r²SCAN predicts that the recoil ejection of GeCl from the surface of Si₀.₅Ge₀.₅(100)-(2×1):Cl surface with one Cl bonded to each dimer atom (kick along the outward normal to the group GeCl as a whole, which has 3 Ge-Si bonds to the surface and whose Ge lies 2.09 Å below the highest atom, 1.22 nm² cell at 0 K) has a ⟨d(Ge-Si)⟩ to the surface before the kick of 2.42 Å, a length of the group's internal Ge-Cl bond before the kick of 2.17 Å and a net Bader (AIM) charge on the group in the pre-recoil state of -0.29 e.